Computed values

We ran r2SCAN with HSE06 band edges on an Ag_Al center in YAl3N4 [Cm, #8] (ordered alloy, Wyckoff position 2a, coordinated by 4 N at an average distance of 1.96 Å) and found that its zero-phonon line energy E_ZPL for capture of an electron by the defect with charge -1 is 2.14 eV, its relaxation energy for electron capture in charge state -1 is 0.54 eV, its ⟨ħω⟩ (e⁻ capture, initial q = -1) is 65 meV, its HR factor S, lower limit (e⁻ capture, charge state -1) is 8.3, its classical nonradiative multiphonon (NMP) barrier for electron capture in charge state -1 is 1.19 eV and its full width at half maximum of the emission band at 300 K for electron capture at charge -1 is 0.48 eV. When Cr on Al's site in GaAl3P4 [P-43m] (an ordered alloy) is calculated with DFT-HSE06 (remark: this method missed its lab check on levels), the ZPL (h⁺ capture at q = -1) is 1.29 eV, the Franck–Condon relaxation energy on hole trapping by the -1 charge state is 0.21 eV, the mean phonon energy ħω for hole capture at q = -1 is 36 meV, the lower bound on the Huang–Rhys factor S for hole capture in charge state -1 is 6.0, the classical barrier for nonradiative hole capture in charge state -1 is 1.34 eV and the photoluminescence peak energy for radiative recombination of a valence-band hole with the defect in charge state -1 is 1.07 eV. We ran r2SCAN with HSE06 band edges on a Ta_Al center in Ga7AlAs8 [F-43m, #216] (alloy with ordered site occupancies) and found that its zero-phonon line energy E_ZPL for capture of an electron by the defect with charge +1 is 0.89 eV, its relaxation energy for electron capture in charge state +1 is 0.09 eV and its full width at half maximum of the emission band at 300 K for electron capture at charge +1 is 0.16 eV. When Ta on Al's site in Ga3AlP4 [P-43m] (an ordered alloy) is calculated with DD-RSH-CAM, the zero-phonon line energy E_ZPL for capture of an electron by the defect with charge +1 is 1.36 eV, the relaxation energy for electron capture in charge state +1 is 0.12 eV, the Eem (radiative e⁻ capture, initial charge +1) is 1.25 eV and the full width at half maximum of the emission band at 300 K for electron capture at charge +1 is 0.18 eV. We ran DD-RSH-CAM on a Pb_Al center in Al8SbAs7 [F-43m, #216] (ordered alloy, 16e Wyckoff site, 4-fold As coordination, average bond length 2.48 Å) (remark: this method missed its lab check on levels) and found that its ZPL (h⁺ capture at q = 0) is 1.31 eV, its Franck–Condon relaxation energy on hole trapping by the 0 charge state is 0.20 eV, its mean phonon energy ħω for hole capture at q = 0 is 33 meV, its lower bound on the Huang–Rhys factor S for hole capture in charge state 0 is 6.0, its classical barrier for nonradiative hole capture in charge state 0 is 1.57 eV and its photoluminescence peak energy for radiative recombination of a valence-band hole with the defect in charge state 0 is 1.11 eV. We ran DFT-HSE06 on a Sn_Te center in rhombohedral Bi2Te3 (6c site, 3 Bi and 2 Te neighbors at an average distance of 3.36 Å) (remark: a charge may not be stable; this method missed its lab check on levels) and found that its ZPL (h⁺ capture at q = -1) is 0.49 eV. When a Ce_Mo center in 3R-MoS2 [R3m, #160] is calculated with r2SCAN+rVV10 with HSE06 band edges (remark: not checked against measurements), the zero-phonon line energy E_ZPL for capture of an electron by the defect with charge -1 is 0.91 eV, the relaxation energy for electron capture in charge state -1 is 0.04 eV and the full width at half maximum of the emission band at 300 K for electron capture at charge -1 is 0.10 eV. We ran DFT-HSE06 on an As_Se center in MgZn3Se4 [P-43m, #215] (alloy with ordered site occupancies) (remark: not checked against measurements) and found that its zero-phonon line energy E_ZPL for capture of an electron by the defect with charge 0 is 1.69 eV, its relaxation energy for electron capture in charge state 0 is 0.50 eV, its ⟨ħω⟩ (e⁻ capture, initial q = 0) is 28 meV, its HR factor S, lower limit (e⁻ capture, charge state 0) is 18.1, its classical nonradiative multiphonon (NMP) barrier for electron capture in charge state 0 is 0.70 eV and its Eem (radiative e⁻ capture, initial charge 0) is 1.19 eV. When Ge on Te's site in Mg3CdTe4 [P-43m] (an ordered alloy) is calculated with r2SCAN+rVV10 with HSE06 band edges, the ZPL (h⁺ capture at q = -1) is 1.47 eV, the Franck–Condon relaxation energy on hole trapping by the -1 charge state is 0.45 eV, the mean phonon energy ħω for hole capture at q = -1 is 23 meV, the lower bound on the Huang–Rhys factor S for hole capture in charge state -1 is 19.6, the classical barrier for nonradiative hole capture in charge state -1 is 0.58 eV and the emission bandwidth at 300 K for hole capture by a center of charge -1 is 0.37 eV. We ran DFT-HSE06 on vanadium incorporated on the Hf sublattice in HfO2 [P42/nmc, #137] (remark: a charge may not be stable; this method missed its lab check on levels) and found that its zero-phonon line energy E_ZPL for capture of an electron by the defect with charge 0 is 3.51 eV, its relaxation energy for electron capture in charge state 0 is 1.54 eV, its ⟨ħω⟩ (e⁻ capture, initial q = 0) is 72 meV, its HR factor S, lower limit (e⁻ capture, charge state 0) is 21.4, its classical nonradiative multiphonon (NMP) barrier for electron capture in charge state 0 is 0.62 eV and its Eem (radiative e⁻ capture, initial charge 0) is 1.96 eV. When a Si_S center in Zn4SeS3 [P-43m, #215] (alloy with ordered site occupancies) is calculated with r2SCAN with HSE06 band edges, the ZPL (h⁺ capture at q = -1) is 1.69 eV, the Franck–Condon relaxation energy on hole trapping by the -1 charge state is 0.38 eV, the mean phonon energy ħω for hole capture at q = -1 is 21 meV, the lower bound on the Huang–Rhys factor S for hole capture in charge state -1 is 17.6, the classical barrier for nonradiative hole capture in charge state -1 is 1.15 eV and the emission bandwidth at 300 K for hole capture by a center of charge -1 is 0.34 eV. When interstitial P in rhombohedral BaTiO3 [R3m] is calculated with DFT-HSE06 (remark: a lower state may be missing; this method missed its lab check on levels), the ZPL (h⁺ capture at q = +2) is 3.60 eV, the Franck–Condon relaxation energy on hole trapping by the +2 charge state is 1.17 eV, the mean phonon energy ħω for hole capture at q = +2 is 88 meV, the lower bound on the Huang–Rhys factor S for hole capture in charge state +2 is 13.3, the classical barrier for nonradiative hole capture in charge state +2 is 1.26 eV and the photoluminescence peak energy for radiative recombination of a valence-band hole with the defect in charge state +2 is 2.43 eV. We ran DD-RSH-CAM on a C_i center in InAl3As4 [P-43m, #215] (alloy with ordered site occupancies) (remark: a lower state may be missing; this method missed its lab check on levels) and found that its zero-phonon line energy E_ZPL for capture of an electron by the defect with charge +1 is 1.30 eV, its relaxation energy for electron capture in charge state +1 is 0.47 eV, its Eem (radiative e⁻ capture, initial charge +1) is 0.83 eV and its full width at half maximum of the emission band at 300 K for electron capture at charge +1 is 0.38 eV. We ran r2SCAN with HSE06 band edges on a Pd_i center in HfZrO4 [P-1, #2] (alloy with ordered site occupancies) (remark: a lower state may be missing; a charge may not be stable) and found that its ZPL (h⁺ capture at q = +1) is 2.99 eV, its Franck–Condon relaxation energy on hole trapping by the +1 charge state is 1.17 eV and its emission bandwidth at 300 K for hole capture by a center of charge +1 is 0.68 eV. When Hf on Ge's site in Ge4SeS3 [P-1] (an ordered alloy, on the 2i site with 3 S neighbours at a mean 2.44 Å) is calculated with DFT-HSE06 (remark: a less sure level), the ZPL (h⁺ capture at q = +1) is 0.88 eV, the Franck–Condon relaxation energy on hole trapping by the +1 charge state is 0.21 eV, the mean phonon energy ħω for hole capture at q = +1 is 29 meV, the lower bound on the Huang–Rhys factor S for hole capture in charge state +1 is 7.3, the classical barrier for nonradiative hole capture in charge state +1 is 0.52 eV and the photoluminescence peak energy for radiative recombination of a valence-band hole with the defect in charge state +1 is 0.66 eV. When a Fe_i center in cristobalite-like GeSe2 [I-42d, #122] is calculated with r2SCAN+rVV10 with HSE06 band edges (remark: a lower state may be missing), the ZPL (h⁺ capture at q = -1) is 1.47 eV, the Franck–Condon relaxation energy on hole trapping by the -1 charge state is 0.46 eV, the mean phonon energy ħω for hole capture at q = -1 is 16 meV, the lower bound on the Huang–Rhys factor S for hole capture in charge state -1 is 29.0, the classical barrier for nonradiative hole capture in charge state -1 is 0.55 eV and the emission bandwidth at 300 K for hole capture by a center of charge -1 is 0.37 eV. We ran DD-RSH-CAM on an Ag_Al center in Al7BN8 [Cm, #8] (ordered alloy, Wyckoff position 4b, coordinated by 4 N at an average distance of 1.90 Å) and found that its zero-phonon line energy E_ZPL for capture of an electron by the defect with charge -1 is 3.24 eV, its relaxation energy for electron capture in charge state -1 is 0.68 eV, its ⟨ħω⟩ (e⁻ capture, initial q = -1) is 82 meV, its HR factor S, lower limit (e⁻ capture, charge state -1) is 8.3, its classical nonradiative multiphonon (NMP) barrier for electron capture in charge state -1 is 2.41 eV and its Eem (radiative e⁻ capture, initial charge -1) is 2.56 eV. We ran DFT-HSE06 on Bi on Al's site in AlSb [F-43m] and found that its zero-phonon line energy E_ZPL for capture of an electron by the defect with charge +1 is 1.08 eV. When an Ir_Si center in Si2CN4 [Aea2, #41] is calculated with DFT-HSE06, the zero-phonon line energy E_ZPL for capture of an electron by the defect with charge 0 is 3.24 eV, the relaxation energy for electron capture in charge state 0 is 0.91 eV, the ⟨ħω⟩ (e⁻ capture, initial q = 0) is 97 meV, the classical nonradiative multiphonon (NMP) barrier for electron capture in charge state 0 is 1.50 eV, the Eem (radiative e⁻ capture, initial charge 0) is 2.33 eV and the full width at half maximum of the emission band at 300 K for electron capture at charge 0 is 0.72 eV. We ran r2SCAN with HSE06 band edges + a polaron self-interaction correction on a K_Al center in normal spinel MgAl2O4 and found that its zero-phonon line energy E_ZPL for capture of an electron by the defect with charge -1 is 4.40 eV, its relaxation energy for electron capture in charge state -1 is 1.25 eV, its ⟨ħω⟩ (e⁻ capture, initial q = -1) is 72 meV, its HR factor S, lower limit (e⁻ capture, charge state -1) is 17.4, its classical nonradiative multiphonon (NMP) barrier for electron capture in charge state -1 is 1.99 eV and its full width at half maximum of the emission band at 300 K for electron capture at charge -1 is 0.75 eV. When a Fe_i center in In4AsP3 [P-43m, #215] (alloy with ordered site occupancies) is calculated with r2SCAN+rVV10 with HSE06 band edges (remark: a lower state may be missing), the zero-phonon line energy E_ZPL for capture of an electron by the defect with charge +2 is 0.64 eV. When Gd on Al's site in GaAl7N8 [Cm] (an ordered alloy, on the 2a site with 4 N neighbours at a mean 1.90 Å) is calculated with r2SCAN with HSE06 band edges + a polaron self-interaction correction, the zero-phonon line energy E_ZPL for capture of an electron by the defect with charge +1 is 4.74 eV, the relaxation energy for electron capture in charge state +1 is 0.65 eV, the ⟨ħω⟩ (e⁻ capture, initial q = +1) is 71 meV, the HR factor S, lower limit (e⁻ capture, charge state +1) is 9.1, the classical nonradiative multiphonon (NMP) barrier for electron capture in charge state +1 is 6.45 eV and the full width at half maximum of the emission band at 300 K for electron capture at charge +1 is 0.54 eV. When a Mn_Al center in Al2SbAs [P-4m2, #115] (alloy with ordered site occupancies) is calculated with r2SCAN+rVV10 with HSE06 band edges (remark: this method missed its lab check on levels), the zero-phonon line energy E_ZPL for capture of an electron by the defect with charge 0 is 0.75 eV, the relaxation energy for electron capture in charge state 0 is 0.16 eV, the ⟨ħω⟩ (e⁻ capture, initial q = 0) is 35 meV, the HR factor S, lower limit (e⁻ capture, charge state 0) is 4.5, the classical nonradiative multiphonon (NMP) barrier for electron capture in charge state 0 is 0.57 eV and the full width at half maximum of the emission band at 300 K for electron capture at charge 0 is 0.23 eV. We ran DD-RSH-CAM on a Mn_Al center in InAl3P4 [P-43m, #215] (alloy with ordered site occupancies) (remark: this method missed its lab check on levels) and found that its zero-phonon line energy E_ZPL for capture of an electron by the defect with charge 0 is 2.08 eV, its relaxation energy for electron capture in charge state 0 is 0.14 eV, its ⟨ħω⟩ (e⁻ capture, initial q = 0) is 33 meV, its HR factor S, lower limit (e⁻ capture, charge state 0) is 4.3, its classical nonradiative multiphonon (NMP) barrier for electron capture in charge state 0 is 6.43 eV and its Eem (radiative e⁻ capture, initial charge 0) is 1.93 eV.